Calculated properties

## fluorinated monoclinic HfO2(-111) surface with 18.3 F atoms per nm², one impact of a neutral 25 eV Ar atom, incident at 55° from the normal, on a line that passes 1.85 Å from F 1.2 Å above the top and 0.91 Å from F 0.9 Å above the top, slab at 0 K
r2SCAN molecular dynamics results
remark: not checked against measurements; the total energy wasn't well conserved; one trajectory, not a mean
final translational energy E_f of scattered Ar: 3.09 eV
energy ratio E1/E0 of the scattered Ar projectile: 12.3 %

## (111) face of copper, initially clean, with 9.1 Cl per nm² added, one impact of a neutral 35 eV Ar atom, incident along the normal, on a line that passes 0.84 Å from Cl 1.6 Å above the top and 0.17 Å from Cu 0.4 Å below the top, slab at 0 K
r2SCAN molecular dynamics results
remark: not checked against measurements; one trajectory, not a mean
final translational energy E_f of scattered Ar: 4.39 eV
energy ratio E1/E0 of the scattered Ar projectile: 12.6 %

## (0001) face of β-Si3N4 with 6.0 × 10¹⁴ NH2/cm² and 6.0 × 10¹⁴ NH/cm², one impact of a neutral 50 eV Ar atom, incident along the normal, on a line that passes 1.55 Å from H 0.1 Å above the top and 0.40 Å from H 0.8 Å below the top, slab at 0 K
r2SCAN molecular dynamics results
remark: not checked against measurements; one trajectory, not a mean
final translational energy E_f of scattered Ar: 5.09 eV
energy ratio E1/E0 of the scattered Ar projectile: 10.2 %
polar exit angle θf of scattered Ar, measured from the normal: 18 degrees
deflection angle of the reflected Ar from its incoming direction: 162 degrees

## W(110) without adsorbates, one impact of a neutral 50 eV Ar atom, incident at 75° from the normal, on a line that passes 1.83 Å from W at the top and 1.43 Å from W at the top, slab at 0 K
r2SCAN molecular dynamics results
remark: the error in the total energy is over a tenth of the energy lost; one trajectory, not a mean
final translational energy E_f of scattered Ar: 49.02 eV
energy ratio E1/E0 of the scattered Ar projectile: 98.0 %

## initially bare TiN(100), after adding 8.4 Cl per nm², one impact of a neutral 25 eV Ar atom, incident along the normal, on a line that passes 1.36 Å from Cl 2.2 Å above the top and 1.01 Å from N 0.3 Å below the top, slab at 0 K
r2SCAN molecular dynamics results
remark: not checked against measurements; one trajectory, not a mean
final translational energy E_f of scattered Ar: 2.54 eV
energy ratio E1/E0 of the scattered Ar projectile: 10.2 %
polar exit angle θf of scattered Ar, measured from the normal: 18 degrees
deflection angle of the reflected Ar from its incoming direction: 162 degrees

## monolayer WS2, one impact of a neutral 15 eV Ar atom, incident along the normal, aimed at a point 0.1 Å from the highest W atom, on a line that passes 1.77 Å from S at the top and 1.80 Å from S at the top, slab at 0 K
r2SCAN molecular dynamics results
remark: not checked against measurements; one trajectory, not a mean
final translational energy E_f of scattered Ar: 5.40 eV
energy ratio E1/E0 of the scattered Ar projectile: 36.0 %
polar exit angle θf of scattered Ar, measured from the normal: 0 degrees
deflection angle of the reflected Ar from its incoming direction: 180 degrees